[r2SCAN+U] Fe22Ni7O40 in No. 2: net magnetic moment μ = 0.49 μB per atom
[r2SCAN] B3Zr7 in No. 166: net magnetic moment μ = 0.02 μB per atom
[r2SCAN+rVV10] ORhSe in No. 164: net magnetic moment μ = 0.00 μB per atom
[r2SCAN] CaSi2Sr4 in No. 55: net magnetic moment μ = 0.00 μB per atom
[r2SCAN+rVV10] Nb2Te3 in No. 12: net magnetic moment μ = 0.00 μB per atom
[r2SCAN] B12H9Mg in No. 12: net magnetic moment μ = 0.00 μB per atom
[r2SCAN+rVV10] CuLaSiTe4 in No. 40: net magnetic moment μ = 0.00 μB per atom
[r2SCAN+rVV10] Cu2O5Sn in No. 3: net magnetic moment μ = 0.00 μB per atom
[r2SCAN+U] O5Sr3V in No. 74 (remark: the magnetic order is undecided): net magnetic moment μ = 0.11 μB per atom
[r2SCAN] MoN4Sc2 in No. 63: net magnetic moment μ = 0.00 μB per atom
[r2SCAN] LaFeGeO5 in C2/c: net magnetic moment μ = 0.00 μB per atom
[r2SCAN] Ag3Ni in No. 129 (remark: the magnetic order is undecided): net magnetic moment μ = 0.15 μB per atom
[r2SCAN] H30Li6Mn5Nb4 in No. 79 (remark: the magnetic order is undecided): net magnetic moment μ = 0.02 μB per atom
[r2SCAN] O5Pt4 in No. 84: net magnetic moment μ = 0.00 μB per atom
[r2SCAN] CaN2Ni in No. 49: net magnetic moment μ = 0.00 μB per atom
[r2SCAN] Be2IrV in No. 225: net magnetic moment μ = 0.00 μB per atom
[PBEsol] Ti2Mn3Al in P63/mmc: net magnetic moment μ = 0.00 μB per atom
[r2SCAN] BaRu2O5 in P-6m2 (remark: the magnetic order is undecided): net magnetic moment μ = 0.04 μB per atom
[r2SCAN] Cu2FO2Rh in No. 2 (remark: the magnetic order is undecided): net magnetic moment μ = 0.04 μB per atom
[r2SCAN+rVV10] O5SiSnZn in No. 14: net magnetic moment μ = 0.00 μB per atom
[r2SCAN] Be10C4MgN2 in No. 166: net magnetic moment μ = 0.00 μB per atom
[r2SCAN] Ni2Pd15Sr7 in No. 164 (remark: the magnetic order is undecided): net magnetic moment μ = 0.00 μB per atom
[r2SCAN] Ba2Hf7O16 in No. 148: net magnetic moment μ = 0.00 μB per atom
[r2SCAN] Sr2MoO5 in P4mm: net magnetic moment μ = 0.00 μB per atom